Relaxed structures from a DFT study of these cases:
- Mo(CO)6 adsorbed on a full inhibitor layer of 2,2,6,6-tetramethyl-3,5-heptanedione (enol) (bound by Hthd → C11H19O2* + ½ H2; 1.7 per nm²) on bare TiN(100)
- the reaction Mo(CO)6 → Mo(CO)5* + CO* at a full inhibitor layer of 2,2,6,6-tetramethyl-3,5-heptanedione (enol) (bound by Hthd → C11H19O2* + ½ H2; 1.7 per nm²) on bare TiN(100)
- the reaction [C11H19O2]* + Mo(CO)6 → [C11H19O2]Mo(CO)5* + CO at a full inhibitor layer of 2,2,6,6-tetramethyl-3,5-heptanedione (enol) (bound by Hthd → C11H19O2* + ½ H2; 1.7 per nm²) on bare TiN(100)
- Mo(CO)6 adsorbed on a full inhibitor layer of 2,2,6,6-tetramethyl-3,5-heptanedione (enol) (bound by Hthd → C11H19O2* + ½ H2; 1.7 per nm²), less one molecule per cell, on bare TiN(100)
- the reaction [C11H19O2]* + Mo(CO)6 → [C11H19O2]Mo(CO)5* + CO at a full inhibitor layer of 2,2,6,6-tetramethyl-3,5-heptanedione (enol) (bound by Hthd → C11H19O2* + ½ H2; 1.7 per nm²), less one molecule per cell, on bare TiN(100)

They can include metastable forms and reference structures, such as a clean host or a free molecule. Learned potentials proposed many of the starting structures, and made any amorphous part.

A slab (C38H57MoN80O11Ti80), relaxed in r2SCAN+rVV10 with the first 80 atoms held:
267
Lattice="13.3585 0 0 0 13.3585 0 0 0 30" pbc="T T F"
N 0 0 6
N 6.679 0 6
Ti 4.676 0.668 6
Ti 11.355 0.668 6
N 2.672 1.336 6
N 9.351 1.336 6
Ti 0.668 2.004 6
Ti 7.347 2.004 6
N 5.343 2.672 6
N 12.023 2.672 6
Ti 3.34 3.34 6
Ti 10.019 3.34 6
N 1.336 4.008 6
N 8.015 4.008 6
Ti 6.011 4.676 6
Ti 12.691 4.676 6
N 4.008 5.343 6
N 10.687 5.343 6
Ti 2.004 6.011 6
Ti 8.683 6.011 6
N 0 6.679 6
N 6.679 6.679 6
Ti 4.676 7.347 6
Ti 11.355 7.347 6
N 2.672 8.015 6
N 9.351 8.015 6
Ti 0.668 8.683 6
Ti 7.347 8.683 6
N 5.343 9.351 6
N 12.023 9.351 6
Ti 3.34 10.019 6
Ti 10.019 10.019 6
N 1.336 10.687 6
N 8.015 10.687 6
Ti 6.011 11.355 6
Ti 12.691 11.355 6
N 4.008 12.023 6
N 10.687 12.023 6
Ti 2.004 12.691 6
Ti 8.683 12.691 6
Ti 0 0 8.112
Ti 6.679 0 8.112
N 4.676 0.668 8.112
N 11.355 0.668 8.112
Ti 2.672 1.336 8.112
Ti 9.351 1.336 8.112
N 0.668 2.004 8.112
N 7.347 2.004 8.112
Ti 5.343 2.672 8.112
Ti 12.023 2.672 8.112
N 3.34 3.34 8.112
N 10.019 3.34 8.112
Ti 1.336 4.008 8.112
Ti 8.015 4.008 8.112
N 6.011 4.676 8.112
N 12.691 4.676 8.112
Ti 4.008 5.343 8.112
Ti 10.687 5.343 8.112
N 2.004 6.011 8.112
N 8.683 6.011 8.112
Ti 0 6.679 8.112
Ti 6.679 6.679 8.112
N 4.676 7.347 8.112
N 11.355 7.347 8.112
Ti 2.672 8.015 8.112
Ti 9.351 8.015 8.112
N 0.668 8.683 8.112
N 7.347 8.683 8.112
Ti 5.343 9.351 8.112
Ti 12.023 9.351 8.112
N 3.34 10.019 8.112
N 10.019 10.019 8.112
Ti 1.336 10.687 8.112
Ti 8.015 10.687 8.112
N 6.011 11.355 8.112
N 12.691 11.355 8.112
Ti 4.008 12.023 8.112
Ti 10.687 12.023 8.112
N 2.004 12.691 8.112
N 8.683 12.691 8.112
Ti 4.69 0.672 10.243
Ti 11.386 0.682 10.22
N 9.352 1.338 10.237
Ti 0.643 1.996 10.234
Ti 7.322 2 10.231
Ti 3.353 3.316 10.233
Ti 10.044 3.323 10.226
N 1.339 4.004 10.248
N 8.024 4.003 10.241
Ti 6.005 4.652 10.216
Ti 12.689 4.68 10.244
N 4.002 5.34 10.235
N 10.69 5.344 10.246
Ti 1.987 6.023 10.216
Ti 8.692 6.016 10.228
N 6.681 6.673 10.234
Ti 4.679 7.356 10.224
Ti 11.384 7.355 10.233
N 2.666 8.019 10.235
N 9.353 8.012 10.234
Ti 0.64 8.672 10.233
Ti 7.333 8.693 10.219
N 5.341 9.355 10.227
Ti 3.346 10.019 10.235
Ti 10.034 10 10.206
N 1.336 10.685 10.247
N 8.017 10.691 10.224
Ti 12.692 11.346 10.232
Ti 6.001 11.364 10.232
N 10.685 12.025 10.23
Ti 1.994 12.708 10.236
Ti 8.666 12.706 10.222
N 6.676 0 10.263
N 2.668 1.335 10.254
N 5.342 2.67 10.262
N 12.028 2.678 10.274
N 0.002 6.676 10.275
N 12.021 9.351 10.269
N 4.001 12.028 10.253
N 0.002 13.352 10.259
Ti 9.354 1.34 12.231
Ti 1.334 4.017 12.23
Ti 8.017 4.012 12.225
Ti 4.02 5.335 12.218
Ti 10.702 5.343 12.24
Ti 6.679 6.679 12.221
Ti 2.691 8.022 12.236
Ti 9.326 8.02 12.236
Ti 1.315 10.688 12.243
Ti 8.01 10.7 12.206
Ti 10.691 12.009 12.202
N 4.669 0.666 12.33
N 11.342 0.658 12.296
Ti 2.666 1.333 12.282
N 0.684 2.012 12.335
N 6.023 4.688 12.33
N 2.027 6.005 12.332
N 11.34 7.32 12.321
N 0.675 8.718 12.323
Ti 5.348 9.333 12.272
N 9.991 10.034 12.305
N 12.674 11.341 12.342
N 6.034 11.355 12.336
Ti 4.015 12.002 12.28
N 2.013 12.674 12.344
N 8.69 12.692 12.334
Ti 6.681 0.015 12.362
N 7.362 2.012 12.356
Ti 5.335 2.661 12.402
N 10.009 3.346 12.371
N 3.328 3.35 12.365
N 12.701 4.682 12.357
N 8.68 6.009 12.392
Ti 0.026 6.717 12.448
N 4.68 7.331 12.363
N 7.352 8.684 12.353
Ti 11.98 9.326 12.413
N 3.331 10.016 12.362
Ti 13.355 13.354 12.405
Ti 12.028 2.655 12.452
H 9.976 0.366 14.233
O 12.08 2.546 14.433
O 0.249 7.035 14.373
O 11.535 9.061 14.427
O 13.295 13.317 14.363
O 6.538 0.056 14.545
O 5.359 2.775 14.451
H 2.979 7.496 14.503
O 5.349 9.423 14.533
H 8.975 7.711 14.618
H 7.925 11.648 14.627
O 2.835 0.971 14.717
H 9.154 9.485 14.667
H 4.805 5.204 14.842
C 5.134 10.55 14.792
H 0.264 10.868 14.83
H 11.476 4.938 14.936
C 3.586 0.139 15.013
H 6.524 5.617 14.966
H 9.649 11.594 15.038
H 2.042 5.414 15.118
H 13.193 4.822 15.221
H 2.47 9.06 15.215
H 1.882 11.532 15.177
C 7.361 0.691 15.33
C 9.817 0.675 15.269
H 9.73 1.756 15.305
C 9.01 8.596 15.274
C 6.149 2.902 15.431
C 2.764 8.035 15.436
C 8.654 11.845 15.416
C 5.63 5.353 15.541
C 13.331 0.13 15.614
C 0.366 7.494 15.561
C 11.496 8.542 15.58
C 0.946 11.187 15.624
C 7.186 2.002 15.748
C 12.388 2.436 15.664
C 12.231 4.855 15.723
H 10.724 0.388 15.801
H 8.033 8.647 15.761
Mo 5.001 12.241 15.881
C 8.602 13.313 15.856
H 3.706 8.062 15.986
H 9.884 3.604 16.087
C 2.101 5.776 16.149
H 9.982 6.239 16.113
H 11.67 11.45 16.089
C 12.995 1.329 16.244
H 5.384 6.193 16.194
C 1.71 7.249 16.234
C 12.665 8.096 16.23
H 1.154 10.32 16.246
H 8.448 11.166 16.234
H 12.186 5.746 16.337
C 10.131 8.405 16.293
C 5.883 4.091 16.37
H 7.885 2.341 16.495
H 3.797 3.462 16.519
H 3.127 5.671 16.488
C 0.281 12.269 16.473
C 12.007 3.611 16.561
H 7.949 4.619 16.823
H 1.471 5.153 16.781
C 9.953 7.005 16.888
C 12.295 11.707 16.946
C 10.531 3.527 16.964
C 3.805 11.184 16.978
C 6.238 11.159 17.046
C 4.63 3.714 17.177
H 10.131 10.426 17.154
H 13.126 1.362 17.312
C 7.02 4.388 17.346
H 12.68 8.103 17.312
C 8.689 0.031 17.393
H 8.977 6.953 17.379
C 5.072 0.151 17.485
H 10.315 2.593 17.485
C 10.021 9.392 17.464
H 12.468 10.796 17.521
H 2.043 13.122 17.456
H 10.288 4.354 17.636
H 10.716 6.774 17.632
H 11.763 12.422 17.577
H 8.824 1.053 17.747
H 0.545 3.54 17.658
C 1.727 7.677 17.701
O 3.269 10.457 17.702
C 1.104 12.629 17.714
H 9.547 12.805 17.731
H 4.839 2.864 17.823
C 12.838 3.673 17.849
H 4.335 4.55 17.816
H 1.461 8.725 17.832
O 6.722 10.46 17.825
H 6.752 5.26 17.948
H 9.045 9.279 17.941
H 7.797 12.986 17.87
H 7.201 3.56 18.035
H 2.73 7.543 18.11
H 10.786 9.181 18.214
H 12.691 4.646 18.325
H 1.041 7.063 18.29
H 1.336 11.724 18.273
H 0.547 13.287 18.381
O 5.096 0.636 18.526
H 12.529 2.911 18.567

A slab (C28H38MoN80O10Ti80), relaxed in r2SCAN+rVV10 with the first 80 atoms held:
237
Lattice="13.3585 0 0 0 13.3585 0 0 0 25" pbc="T T F"
N 0 0 6
N 6.679 0 6
Ti 4.676 0.668 6
Ti 11.355 0.668 6
N 2.672 1.336 6
N 9.351 1.336 6
Ti 0.668 2.004 6
Ti 7.347 2.004 6
N 5.343 2.672 6
N 12.023 2.672 6
Ti 3.34 3.34 6
Ti 10.019 3.34 6
N 1.336 4.008 6
N 8.015 4.008 6
Ti 6.011 4.676 6
Ti 12.691 4.676 6
N 4.008 5.343 6
N 10.687 5.343 6
Ti 2.004 6.011 6
Ti 8.683 6.011 6
N 0 6.679 6
N 6.679 6.679 6
Ti 4.676 7.347 6
Ti 11.355 7.347 6
N 2.672 8.015 6
N 9.351 8.015 6
Ti 0.668 8.683 6
Ti 7.347 8.683 6
N 5.343 9.351 6
N 12.023 9.351 6
Ti 3.34 10.019 6
Ti 10.019 10.019 6
N 1.336 10.687 6
N 8.015 10.687 6
Ti 6.011 11.355 6
Ti 12.691 11.355 6
N 4.008 12.023 6
N 10.687 12.023 6
Ti 2.004 12.691 6
Ti 8.683 12.691 6
Ti 0 0 8.112
Ti 6.679 0 8.112
N 4.676 0.668 8.112
N 11.355 0.668 8.112
Ti 2.672 1.336 8.112
Ti 9.351 1.336 8.112
N 0.668 2.004 8.112
N 7.347 2.004 8.112
Ti 5.343 2.672 8.112
Ti 12.023 2.672 8.112
N 3.34 3.34 8.112
N 10.019 3.34 8.112
Ti 1.336 4.008 8.112
Ti 8.015 4.008 8.112
N 6.011 4.676 8.112
N 12.691 4.676 8.112
Ti 4.008 5.343 8.112
Ti 10.687 5.343 8.112
N 2.004 6.011 8.112
N 8.683 6.011 8.112
Ti 0 6.679 8.112
Ti 6.679 6.679 8.112
N 4.676 7.347 8.112
N 11.355 7.347 8.112
Ti 2.672 8.015 8.112
Ti 9.351 8.015 8.112
N 0.668 8.683 8.112
N 7.347 8.683 8.112
Ti 5.343 9.351 8.112
Ti 12.023 9.351 8.112
N 3.34 10.019 8.112
N 10.019 10.019 8.112
Ti 1.336 10.687 8.112
Ti 8.015 10.687 8.112
N 6.011 11.355 8.112
N 12.691 11.355 8.112
Ti 4.008 12.023 8.112
Ti 10.687 12.023 8.112
N 2.004 12.691 8.112
N 8.683 12.691 8.112
N 6.683 0.005 10.241
Ti 4.682 0.661 10.22
Ti 11.382 0.681 10.231
N 2.669 1.342 10.241
N 9.356 1.333 10.246
Ti 0.642 1.993 10.225
Ti 7.351 2.023 10.233
N 5.341 2.672 10.237
Ti 10.032 3.329 10.228
Ti 3.341 3.358 10.23
N 1.332 4.006 10.245
N 8.021 4.006 10.238
Ti 6.012 4.675 10.227
Ti 12.69 4.674 10.247
N 4.002 5.344 10.234
N 10.69 5.344 10.247
Ti 1.99 6.022 10.224
Ti 8.682 5.994 10.231
N 6.682 6.68 10.237
Ti 4.672 7.328 10.229
Ti 11.38 7.358 10.226
N 2.666 8.018 10.242
N 9.354 8.01 10.241
Ti 0.641 8.671 10.226
Ti 7.343 8.692 10.22
N 5.34 9.347 10.238
Ti 3.341 10.02 10.223
Ti 10.039 10.01 10.213
N 1.334 10.682 10.24
N 8.021 10.687 10.236
Ti 6.013 11.357 10.213
Ti 12.69 11.354 10.236
N 4.002 12.023 10.235
N 10.689 12.028 10.243
Ti 1.984 12.7 10.209
Ti 8.68 12.691 10.228
N 12.023 2.675 10.272
N 13.357 6.674 10.269
N 12.023 9.355 10.264
N -0.001 13.354 10.263
Ti 6.675 0.002 12.244
Ti 2.682 1.335 12.223
Ti 9.342 1.334 12.234
Ti 5.343 2.667 12.227
Ti 1.329 4.012 12.237
Ti 10.695 5.339 12.237
Ti 6.677 6.685 12.226
Ti 2.679 8.018 12.228
Ti 9.341 8.015 12.224
Ti 5.342 9.351 12.231
Ti 1.336 10.687 12.229
Ti 8.007 10.692 12.225
Ti 4.016 12.018 12.223
Ti 10.69 12.021 12.234
N 11.337 0.651 12.331
N 0.693 2.013 12.32
Ti 8.016 4.019 12.283
N 6.01 4.677 12.349
Ti 4.006 5.347 12.278
N 2.013 6.012 12.343
N 11.332 7.337 12.322
N 0.687 8.699 12.325
N 9.995 10.025 12.333
N 12.691 11.353 12.34
N 2.03 12.682 12.325
N 4.673 0.668 12.375
N 7.341 1.998 12.385
Ti 12.025 2.651 12.442
N 3.337 3.328 12.367
N 10.012 3.342 12.351
N 12.691 4.675 12.36
N 8.685 6.025 12.374
Ti 0.002 6.698 12.433
N 4.679 7.358 12.383
N 7.346 8.685 12.386
Ti 12.019 9.349 12.416
N 3.342 10.02 12.387
N 6.01 11.355 12.385
N 8.681 12.69 12.39
Ti 0.008 13.356 12.414
O 0.122 0.046 14.361
O 12.031 2.492 14.414
O 0.02 6.825 14.397
O 11.937 9.266 14.373
O 4.069 5.155 14.535
O 7.893 4.127 14.576
H 10.394 11.17 14.692
H 1.525 4.942 14.819
H 1.268 11.297 14.78
H 2.81 13.275 14.789
H 10.467 4.325 14.926
H 9.182 9.047 14.936
H 9.454 1.999 15.092
O 5.97 0.625 15.338
C 4.56 4.463 15.327
H 2.617 7.143 15.399
C 7.158 3.937 15.452
C 0.266 0.3 15.597
C 13.333 7.03 15.648
C 11.776 8.983 15.599
C 12.023 2.208 15.65
C 5.748 1.64 15.824
H 0.228 4.27 15.814
C 1.16 4.834 15.842
C 10.611 11.207 15.763
C 2.685 0.042 15.869
C 1.243 11.361 15.871
H 11.54 11.762 15.908
C 10.668 4.299 15.998
C 9.363 9.06 16.016
H 2.759 1.106 16.106
C 9.68 1.985 16.163
H 11.532 4.935 16.201
H 0.321 10.884 16.209
C 12.886 1.282 16.26
C 12.496 7.977 16.257
C 10.687 9.783 16.326
H 2.087 10.793 16.269
H 9.801 11.755 16.252
C 1.331 12.824 16.318
H 1.891 4.254 16.41
C 2.289 7 16.432
H 9.379 8.03 16.38
H 3.504 12.876 16.369
H 9.86 0.952 16.469
C 10.909 2.862 16.469
H 9.808 4.727 16.518
C 0.967 6.212 16.483
H 8.527 9.583 16.488
H 8.806 2.357 16.698
Mo 5.648 3.496 16.736
H 2.172 7.98 16.901
H 3.073 6.454 16.965
H 12.935 1.295 17.336
H 12.415 7.937 17.331
C 5.805 5.301 17.696
C 3.982 2.989 17.844
C 10.89 9.847 17.84
C 1.23 12.893 17.841
C 0.548 6.042 17.944
C 11.159 2.857 17.976
H 12.913 5.598 18.029
H 11.865 10.269 18.093
H 1.394 0.546 18.214
H 12.102 3.348 18.227
O 5.923 6.301 18.237
H 0.255 12.546 18.19
C 6.822 2.746 18.265
H 10.809 8.863 18.305
H 10.12 10.482 18.283
H 1.994 12.25 18.284
H 11.178 1.845 18.385
H 1.258 5.381 18.448
O 3.062 2.719 18.471
H 10.352 3.395 18.479
H 0.548 6.992 18.482
O 7.433 2.375 19.161

A slab (C28H38MoN80O10Ti80), relaxed in r2SCAN+rVV10 with the first 80 atoms held:
237
Lattice="13.3585 0 0 0 13.3585 0 0 0 25" pbc="T T F"
N 0 0 6
N 6.679 0 6
Ti 4.676 0.668 6
Ti 11.355 0.668 6
N 2.672 1.336 6
N 9.351 1.336 6
Ti 0.668 2.004 6
Ti 7.347 2.004 6
N 5.343 2.672 6
N 12.023 2.672 6
Ti 3.34 3.34 6
Ti 10.019 3.34 6
N 1.336 4.008 6
N 8.015 4.008 6
Ti 6.011 4.676 6
Ti 12.691 4.676 6
N 4.008 5.343 6
N 10.687 5.343 6
Ti 2.004 6.011 6
Ti 8.683 6.011 6
N 0 6.679 6
N 6.679 6.679 6
Ti 4.676 7.347 6
Ti 11.355 7.347 6
N 2.672 8.015 6
N 9.351 8.015 6
Ti 0.668 8.683 6
Ti 7.347 8.683 6
N 5.343 9.351 6
N 12.023 9.351 6
Ti 3.34 10.019 6
Ti 10.019 10.019 6
N 1.336 10.687 6
N 8.015 10.687 6
Ti 6.011 11.355 6
Ti 12.691 11.355 6
N 4.008 12.023 6
N 10.687 12.023 6
Ti 2.004 12.691 6
Ti 8.683 12.691 6
Ti 0 0 8.112
Ti 6.679 0 8.112
N 4.676 0.668 8.112
N 11.355 0.668 8.112
Ti 2.672 1.336 8.112
Ti 9.351 1.336 8.112
N 0.668 2.004 8.112
N 7.347 2.004 8.112
Ti 5.343 2.672 8.112
Ti 12.023 2.672 8.112
N 3.34 3.34 8.112
N 10.019 3.34 8.112
Ti 1.336 4.008 8.112
Ti 8.015 4.008 8.112
N 6.011 4.676 8.112
N 12.691 4.676 8.112
Ti 4.008 5.343 8.112
Ti 10.687 5.343 8.112
N 2.004 6.011 8.112
N 8.683 6.011 8.112
Ti 0 6.679 8.112
Ti 6.679 6.679 8.112
N 4.676 7.347 8.112
N 11.355 7.347 8.112
Ti 2.672 8.015 8.112
Ti 9.351 8.015 8.112
N 0.668 8.683 8.112
N 7.347 8.683 8.112
Ti 5.343 9.351 8.112
Ti 12.023 9.351 8.112
N 3.34 10.019 8.112
N 10.019 10.019 8.112
Ti 1.336 10.687 8.112
Ti 8.015 10.687 8.112
N 6.011 11.355 8.112
N 12.691 11.355 8.112
Ti 4.008 12.023 8.112
Ti 10.687 12.023 8.112
N 2.004 12.691 8.112
N 8.683 12.691 8.112
Ti 4.676 0.66 10.22
Ti 11.382 0.678 10.229
N 2.664 1.339 10.238
N 9.355 1.328 10.233
Ti 0.64 1.991 10.228
Ti 7.348 2.014 10.217
N 5.341 2.673 10.233
Ti 3.332 3.334 10.215
Ti 10.037 3.328 10.208
N 1.335 4.008 10.241
N 8.023 4.009 10.231
Ti 6.015 4.679 10.214
Ti 12.694 4.668 10.232
N 4.005 5.348 10.233
N 10.691 5.348 10.237
Ti 1.992 6.04 10.215
Ti 8.682 6.013 10.226
Ti 4.692 7.374 10.231
Ti 11.39 7.363 10.223
N 9.351 8.014 10.248
Ti 0.661 8.675 10.23
Ti 7.321 8.701 10.246
Ti 3.369 10.019 10.244
Ti 10.031 10.005 10.23
N 1.336 10.688 10.245
N 8.02 10.684 10.237
Ti 6.003 11.331 10.232
Ti 12.681 11.352 10.244
N 4.003 12.026 10.248
N 10.687 12.023 10.245
Ti 1.986 12.704 10.223
Ti 8.682 12.675 10.226
N 6.68 13.354 10.237
N 12.022 2.674 10.265
N 0.002 6.675 10.256
N 6.683 6.685 10.254
N 2.674 8.023 10.252
N 5.34 9.351 10.28
N 12.027 9.354 10.275
N 13.355 13.353 10.269
Ti 6.686 0.016 12.222
Ti 2.674 1.345 12.225
Ti 9.341 1.332 12.221
Ti 5.343 2.672 12.224
Ti 1.335 4.014 12.239
Ti 8.01 4.006 12.22
Ti 4.017 5.335 12.213
Ti 10.688 5.341 12.222
Ti 9.355 8.015 12.233
Ti 1.33 10.7 12.235
Ti 10.694 12.014 12.237
N 11.332 0.656 12.324
N 0.683 2.024 12.331
N 9.997 3.345 12.316
N 12.684 4.666 12.333
N 2.03 6 12.322
Ti 6.703 6.664 12.273
N 4.694 7.278 12.285
N 11.338 7.328 12.324
Ti 2.649 7.994 12.336
N 0.686 8.693 12.322
N 10.018 10.017 12.347
N 3.296 10.081 12.296
Ti 8.012 10.701 12.281
N 6.013 11.381 12.34
Ti 4.018 12.063 12.282
N 2.011 12.702 12.338
Ti -0.001 0.025 12.436
N 4.68 0.688 12.37
N 7.346 2.008 12.377
Ti 12.011 2.671 12.419
N 3.343 3.34 12.377
N 6.015 4.668 12.375
N 8.692 6.005 12.384
Ti 0.006 6.668 12.395
N 7.363 8.669 12.372
N 12.686 11.352 12.362
N 8.686 12.704 12.356
Ti 5.293 9.331 12.503
Ti 12.035 9.321 12.461
C 4.215 8.807 14.25
O 0.098 6.616 14.335
O 0.041 0.148 14.392
O 11.858 2.565 14.395
O 3.13 8.231 14.389
O 12.072 9.1 14.431
H 9.047 1.966 14.536
O 8.014 10.835 14.512
O 4.163 12.11 14.631
H 10.021 4.199 14.676
H 2.086 5.032 14.696
H 0.584 4.077 14.898
H 10.526 10.933 14.913
H 1.602 11.665 14.854
O 6.625 6.785 14.962
C 7.059 10.313 14.956
H 9.411 8.651 15.162
C 4.62 11.252 15.281
C 1.405 4.581 15.423
H 2.543 0.577 15.48
C 6.241 7.739 15.502
C 13.277 0.31 15.644
C 9.154 1.782 15.611
C 11.57 2.132 15.555
C 0.083 6.716 15.594
C 12.005 8.765 15.657
H 9.349 0.72 15.778
C 10.007 4.119 15.765
H 0.318 10.91 15.812
Mo 5.515 9.597 15.929
C 1.213 11.532 15.866
H 1.957 3.824 15.987
C 10.741 10.921 15.982
H 8.194 2.04 16.065
H 9.02 4.431 16.116
C 12.328 1.163 16.226
C 10.275 2.67 16.187
H 10.743 4.814 16.171
C 9.655 8.666 16.229
H 11.629 11.529 16.162
H 2.669 6.869 16.346
C 12.739 7.73 16.256
C 0.869 5.65 16.38
C 2.198 0.399 16.501
C 10.934 9.487 16.482
H 1.963 10.998 16.451
H 9.899 11.385 16.503
C 0.92 12.895 16.505
H 9.782 7.636 16.57
H 8.81 9.106 16.76
H 2.011 1.361 16.982
H 12.566 4.377 16.959
H 2.998 13.245 17.043
C 2.047 6.346 17.073
H 12.151 1.044 17.282
H 12.697 7.666 17.332
C 3.978 9.187 17.284
C 13.354 4.962 17.434
H 2.659 5.603 17.593
C 6.501 10.185 17.594
C 10.245 2.559 17.712
H 1.697 7.072 17.806
H 10.252 1.52 18.046
H 0.61 4.272 18.018
C 11.22 9.512 17.985
H 12.858 12.194 18.008
C 0.465 12.7 17.952
H 9.327 3.016 18.087
H 12.896 5.671 18.125
O 3.197 9.126 18.116
H 11.09 3.077 18.172
H 12.207 9.93 18.196
H 11.165 8.518 18.431
H 0.387 0.291 18.484
H 10.472 10.132 18.483
O 7.071 10.539 18.528
H 1.198 12.085 18.48
